First-principles data

We ran r²SCAN+rVV10 on an interstitial O defect in the near-interface region of an amorphous HfO₂/monolayer MoS₂ stack (0.1 Å into the monolayer MoS2 from interface 1, bonded to 1 S at charge 0, bonded to 1 H + 1 Hf at charge -2) (remark: one site in one model; a metastable level in HSE06; the defect moves or rebonds away from this site; the same calculation in HSE06 missed its lab check) and found that its transition level above valence band of monolayer MoS2 (-1/-2) is 0.58 eV.